Calculated properties

According to PBE+D3(BJ), the (11-20) surface of CaFCl (space group P63/mmc) (3.9 Å film) (remark: doubtful: it includes the strain energy of another functional's geometry) has a γ_surf of 0.54 J/m^2.

According to WC, Al2CuCoRu2 (space group Cmmm) has a net magnetic moment μ of 0.25 μ_B/atom.

At the PBE level, a neutral Ga vacancy in InGaAl2N4 (space group P-42m) (32-atom cell, from the pure elements) shows an energy of formation of 6.64 eV.

At the vdW-DF-C09 level, a neutral zinc vacancy defect (site 2 of 3) in Zn3HgMgS5 (space group Cm) (supercell size: 30 atoms) (remark: doubtful: the moment doesn't fit the electron count, so bands are partly filled on this k-mesh) shows a total spin moment ms of the cell of 1.571 Bohr magnetons and a largest on-site spin moment of 0.345 Bohr magnetons.

At the PBE+D3(BJ) level, a freestanding sheet of In2TeSe (space group R3m) (2-layer stack) (remark: doubtful) shows an electron affinity χ of 4.25 eV.

According to LDA, Ba3NaSbO6 (space group R-3c) has an enthalpy of formation of -2.64 eV/atom.

According to HSEsol, a sheet of CrOCl has a net magnetic moment μ of 1.00 μ_B/atom.

At the LDA level, neutral interstitial mercury in Hg4SeTe3 (space group R3m) (supercell size: 32 atoms) shows a total spin moment ms of the cell of 0.000 Bohr magnetons and a largest on-site spin moment of 0.000 Bohr magnetons.

According to PBEsol, a neutral tantalum vacancy defect in TiTaB4 (space group P6/mmm) (supercell size: 24 atoms) has a near-Fermi-level density of states (DOS, window half-width ≈ 0.4 eV) of 0.162 states/eV per atom.

According to SevenNet-l3i5 (machine-learned potential), VGaC2 (space group P3m1) (remark: without LO-TO splitting) has a highest-frequency Γ mode without LO–TO splitting of 780 cm-1.

According to PBEsol, Bi substituting for Si in stishovite (SiO2) (space group P42/mnm) (1 in 8) (remark: doubtful) has a total spin moment ms of the cell of 0.498 Bohr magnetons and a largest on-site spin moment of 0.135 Bohr magnetons.

At the PBE0@PBE level, Si2GeN4 (space group P21/m) shows a computed Eg^dir of 6.301 eV.

At the PBE level, the (1 0 0) facet of Al3Cu2Ir (space group Cmmm) (4.2 Å thick film) shows a near-Fermi-level density of states (DOS, window half-width ≈ 0.2 eV) of 0.372 states/eV per atom.

At the PBE level, the (1 0 0) facet of CaCO (space group I4mm) (5.4 Å thick film) shows a computed band gap Eg of 0.00 eV.

According to LDA, a substitutional bismuth impurity at the selenium site in TiSeS (space group P-3m1) (25% Bi substitution) has a near-Fermi-level density of states (DOS, window half-width ≈ 0.4 eV) of 0.354 states/eV per atom.

According to PBE, the (1 1 0) facet of rock-salt lead selenide (space group Fm-3m) (4.4 Å thick film) has an electron affinity χ of 3.26 eV. In experiments on PbSe (Fm-3m), the electron affinity is 4.2 eV.

According to PBEsol, a (0001) thin film of copper (Cu) (~14 Å thick, outermost Cu replaced by Co) has a net magnetic moment μ of 0.50 μ_B/atom.

According to HSE06, a freestanding sheet of antimony telluride (Sb2Te3) (space group R-3m) (1L nanosheet) has a computed Eg^dir of 1.275 eV.

At the PBE level, Si3Ge (space group Imm2) shows an enthalpy of formation of 0.03 eV/atom.

According to HSE06, Br substituting for Se in a sheet of HfSe2 (7.14% Br) has a computed largest eigenvalue gap in the neighborhood of the Fermi level of 1.131 eV, a computed occupied-unoccupied gap of 0.000 eV, a total spin moment ms of the cell of 1 Bohr magnetons and a largest on-site spin moment of 0.118 Bohr magnetons.

At the HSE06@PBE level, the (11-20) facet of wurtzite cadmium selenide (space group P63mc) (6.4 Å thick film) shows a computed Eg^dir of 2.567 eV. In experiments on bulk CdSe (P63mc), the band gap is 1.73 eV (bulk).

At the HSE06 level, the (100) surface of AgO4I (space group I-42m) (7.8 Å film) shows a computed Eg^dir of 1.500 eV.

At the PBEsol level, NiCoGe2 (space group Pmn21) shows a near-Fermi-level density of states (DOS, window half-width ≈ 0.2 eV) of 0.368 states/eV per atom.

At the PBE level, RhRuO4 (space group P21/c) shows a cell parameter a of 5.496 angstrom, a unit cell dimension b of 4.521 angstrom, a lattice parameter c of 5.510 angstrom, a mass per unit volume of 6.965 g/cm3, an average nearest-neighbor distance of 1.955 angstrom and a lattice angle β of the conventional cell of 111.1 degrees.

According to LDA, a freestanding sheet of molybdenum sulfide selenide (MoSeS) (space group C2/m) (1L nanosheet) (remark: doubtful: it includes the strain energy of another functional's geometry) has an enthalpy of formation of -0.86 eV/atom.

At the PBE+D3(BJ) level, MoSTe (space group R3m) shows a cell volume per atom of 20.1 Å3/atom.

According to PBEsol, the (10-10) facet of CuNb (space group P63/mmc) (6.9 Å thick film) has a near-Fermi-level density of states (DOS, window half-width ≈ 0.2 eV) of 0.561 states/eV per atom.

At the PBE+D3 level, a freestanding sheet of Bi2Sb4Se2Te7 (space group Cm) (1L nanosheet) (remark: doubtful) shows an electron affinity χ of 4.37 eV.

According to SevenNet-l3i5 (machine-learned potential), Y5Gd (space group Amm2) has a cell volume per atom of 32.9 Å3/atom.

At the LDA level, monoclinic CoGe (space group C2/m) shows a near-Fermi-level density of states (DOS, window half-width ≈ 0.2 eV) of 0.558 states/eV per atom.

According to PBEsol, a substitutional mercury impurity at the indium site in SnInAg6 (space group P4/mmm) (1/4 substitution) has a cell parameter a of 4.164 angstrom, a lattice parameter c of 8.268 angstrom, a mean dopant–neighbour distance over the 12 closest atoms of 2.934 angstrom and a ΔV_atom/V_atom of -0.051 %.

According to PW91, In5Sb4Bi (space group Imm2) has a computed occupied-unoccupied gap of 0.000 eV.